GGA-PBEsol run on Co5Cu3 (Fmm2), -1.5% biaxial strain in the (010) plane, other dimensions held finished: total magnetic moment per atom = 0.97 μB/atom
r²SCAN run on Cs₂Sb₂Fe₂O₇ (#164) finished: total magnetic moment per atom = 0.00 μB/atom
GGA-PBEsol run on K2CoPtF6 (P4/mmm) (remark: doubtful: a missing or small moment may come from starting with too little spin, or none) finished: total magnetic moment per atom = 0.25 μB/atom
GGA-PBE run on Fe₅PtNi₄ (#123), under +5.4% shear between [100] and [001] finished: total magnetic moment per atom = 1.64 μB/atom
HSE06 run on BaCaFeNbO₆ (#216), constrained to the SrCaFeNbO₆ lattice finished: total magnetic moment per atom = 0.50 μB/atom
GGA-PBEsol run on TiV₂NbO₈ (#6) finished: total magnetic moment per atom = 0.24 μB/atom
r²SCAN run on Li₂FeAs₂O₇ (#2) finished: total magnetic moment per atom = 0.33 μB/atom
SCAN run on EuGeN₂ (#156), constrained to the EuSiN₂ lattice finished: total magnetic moment per atom = 1.73 μB/atom